Computed values

Calculations on the (001) surface of B-Ta2O5 (space group C2/c) (10.7 Å film) with HSE06 hybrid DFT yield a calculated electronic band gap of 4.41 eV. In experiments on bulk Ta2O5 (phase not stated), the band gap is 4.0 eV.

Calculations on the (100) surface of NaAlI4 (space group I-4) (14.3 Å film) with HISS+SOC yield an ionization energy of 7.37 eV.

Calculations on a neutral La vacancy (next to 3 P and 3 S) in La3P2S (space group P-3m1) (54-atom cell) with HSE06 hybrid DFT (remark: doubtful) yield an electronic DOS in a window of about ±0.4 eV centered on the Fermi energy of 0.189 states/eV per atom.

Calculations on Ga13CN (space group No. 160) with PET-OMat-S (machine-learned potential) yield a G_Hill of 32.42 GPa, a Hill Young's modulus E_H of 82.29 GPa, a maximum zone-centre vibrational frequency of the computational cell of 644.7 1/cm, a Poisson's ratio ν_H in the Hill approximation of 0.269, a polycrystalline longitudinal sound velocity of 4.489 km/s and a polycrystalline transverse sound velocity of 2.524 km/s.

Calculations on a neutral K vacancy in Fr3K2AgSb2 (space group R-3m) (32-atom cell, from the pure elements) with r2SCAN meta-GGA yield a formation energy of 1.36 eV.

With DFT (PBEsol), we obtain for Ag2HgBr4 (space group I-4) an electron band mass of 0.23 m_0.

Calculations on Cd at the P position in wurtzite-derived Mg2PN3 (25% Cd-doped) with DFT (PBEsol) yield a total spin moment m_s of the cell of 3 μB and a maximum atom-resolved spin moment of 0.640 μB.

Calculations on Pt10CuAg (space group Cm) with DFT (PBEsol) yield a calculated electronic band gap of 0.00 eV.